Calculated properties

- Rh₃ScNa₄O₈ [R3̄m, #166]: DFT (r2SCAN) energy separation between the two highest valence bands 0.19 eV
- C₁₀H₁₆CdN₂O₄S₄ [P1̄, #2]: r2SCAN+rVV10 energy separation between the two highest valence bands 0.06 eV
- InNbP₂O₈ [C2/m, #12]: DFT (r2SCAN) energy separation between the two highest valence bands 0.99 eV
- CsB7O10(OH)2 [C2/c]: DFT (r2SCAN) energy separation between the two highest valence bands 0.00 eV
- KCa₄B₃O₉ [Ama2, #40]: DFT (r2SCAN) energy separation between the two highest valence bands 0.03 eV
- ErPm₃Tl₄S₈ [R3̄m, #166]: r2SCAN+rVV10 energy separation between the two highest valence bands 0.64 eV
- Bi₃AgS₅ [C2/m, #12]: DFT (r2SCAN) energy separation between the two highest valence bands 0.28 eV
- C₁₁H₁₁NO₃ [P1̄, #2]: r2SCAN+rVV10 energy separation between the two highest valence bands 0.25 eV
- CdAg₂SiTe₄ [I4̄2m, #121]: r2SCAN+rVV10 energy separation between the two highest valence bands 0.00 eV
- CuNiCsH₆ [P312, #149]: DFT (r2SCAN) energy separation between the two highest valence bands 0.00 eV
- Y₁₃La₃O₂₄ [C2, #5]: DFT (r2SCAN) energy separation between the two highest valence bands 0.07 eV
- C₁₆H₁₈O₄ [P2₁/c, #14]: r2SCAN+rVV10 energy separation between the two highest valence bands 0.00 eV